DFT results

We ran HSEsol on PtAu intermetallic [P4/mmm] ((3+3) SL) and found that its calculated VBM–CBM gap is 0.0 eV. Experiment gives Au0.5Pt0.5 (alloy) a band gap of 0 eV (metallic, no gap).

We ran hybrid DFT (HSE06) on europium digermanide [I4/mmm] and found that its calculated VBM–CBM gap is 0.0 eV.

When ScY₄N₅ (scandium yttrium nitride) [I4/m] (in the ScIn₄N₅ lattice) is calculated with DFT (r2SCAN), the calculated VBM–CBM gap is 0.3 eV.

We ran hybrid DFT (HSE06) on Co3CuAl2 [P4mm] (+3% biaxial strain in the (001) plane, other dimensions held) and found that its calculated VBM–CBM gap is 0.0 eV.